Calculated properties

Q: What does r2SCAN + T-matrix and Boltzmann transport give for silicon-site copper in 3C-silicon carbide [No. 216] (-1 charge state with 2 unpaired e⁻, excluding scattering by free carriers) (remark: this method missed its lab check on dopants that give free carriers; the defect's scattering is probably a little low; leaves out scattering by the defect's spin or reorientation; may not be converged in the phonon mesh; rough, as its electronic state depends on the k-points; sensitive to a small gap between the defect's levels)?
A: The lattice thermal conductivity at 300 K (1e17 defects/cm³) is 497 W/(m K), the lattice thermal conductivity at 300 K (1e18 defects/cm³) is 454 W/(m K), the lattice thermal conductivity at 300 K (1e19 defects/cm³) is 319 W/(m K) and the lattice thermal conductivity at 300 K (1e20 defects/cm³) is 138 W/(m K).

Q: What does HSE06 (partly with r2SCAN force constants) + T-matrix and Boltzmann transport give for gallium-site bismuth in monoclinic gallium oxide (octahedral Ga position, charge q = 0, isotropic average) (remark: the same calculation in r2SCAN missed its lab check)?
A: The lattice thermal conductivity at 300 K (1e17 defects/cm³) is 16.2 W/(m K), the lattice thermal conductivity at 300 K (1e18 defects/cm³) is 16.1 W/(m K), the lattice thermal conductivity at 300 K (1e19 defects/cm³) is 15.0 W/(m K), the lattice thermal conductivity at 300 K (1e20 defects/cm³) is 11.0 W/(m K) and the lattice thermal conductivity at 300 K (1e21 defects/cm³) is 5.31 W/(m K).

Q: What does r2SCAN + T-matrix and Boltzmann transport give for gallium-site platinum in indium gallium zinc oxide (ZnInGaO4) [No. 160] (ordered structure, charge state -1, off-center Pt, free-carrier scattering neglected, defect concentration 1 × 10²⁰ cm⁻³, directionally averaged) (remark: this method missed its lab check on dopants that give free carriers; the defect's scattering is probably a little low; the real, disordered material conducts heat much less well)?
A: The lattice thermal conductivity at 300 K (with only the defect's force-constant change) is 19.4 W/(m K).

Task: estimate the r2SCAN + T-matrix and Boltzmann transport result for W on In's site in wurtzite InN [P63mc] (charge +3, no free-carrier scattering, 1e20 defects/cm³, averaged over directions) (remark: this method missed its lab check on dopants that give free carriers; the defect's scattering is probably a little low).
Answer: lattice thermal conductivity at 300 K (with only the defect's force-constant change) 53.8 W/(m K)